According to r2SCAN with a full core hole, an O atom (neighbours Ga at 1.88 Å (which has 4 O), Ga at 2.03 Å (5 O), In at 2.22 Å (5 O), In at 2.27 Å (5 O)) in a-InGaZnO4 at a low density of 4.75 g/cm³ (defect-free, quenched sample 3, 1 eV broadening, energy scale calibrated to ZnO's measured peak) (remark: such values missed their lab check; a learned potential made the glass) has an energy of the 5th of 5 peaks in the oxygen K-edge X-ray absorption spectrum of 544.1 eV.